Computed values

formula, case, functional, result
vapor-phase ligand metathesis of CuCl with AlH3 giving CuH and AlH2Cl, -, ωB97X-D3(BJ), distance between the newly bonded Cu and H atoms in the first product 1.49 Å; Mayer bond index for the Cu-H bond formed in the first product 1.02; partial atomic charge (Hirshfeld) on Cu in product 1 0.20 e; new Al–Cl bond length in the second product 2.10 Å; Mayer bond index for the Al-Cl bond formed in the second product 1.18; net charge on Al in the second product from Hirshfeld population analysis 0.52 e
gaseous CuH2⁻, "singlet, anion of: copper dihydride", ωB97X-D3(BJ), copper–hydrogen distance (centre to ligand) 1.581 Å; H–Cu–H angle 180 °
vapor-phase ligand metathesis of CuI with Si2H6 giving CuH and SiH3SiH2I, -, ωB97X-D3(BJ), distance between the newly bonded Cu and H atoms in the first product 1.49 Å; Mayer bond index for the Cu-H bond formed in the first product 1.02; partial atomic charge (Hirshfeld) on Cu in product 1 0.20 e; new Si–I bond length in the second product 2.43 Å; Mayer bond index for the Si-I bond formed in the second product 1.12; Hirshfeld charge of the reaction-site Si atom in the second product 0.19 e
gaseous CuH(hfac)⁻, "singlet, anion of: (hexafluoroacetylacetonato)hydridocopper", ωB97X-D3(BJ), copper–hydrogen distance (centre to ligand) 1.524 Å; shortest centre–ligand Cu–O bond distance 1.989 Å; largest Cu–O separation between centre and ligand 2.494 Å; θ_min(H–Cu–O) 117 °; θ_max(H–Cu–O) 162 °; O–Cu–O angle 80 °
gaseous CuH⁻, "doublet, anion of: copper monohydride", ωB97X-D3(BJ), copper–hydrogen distance 1.574 Å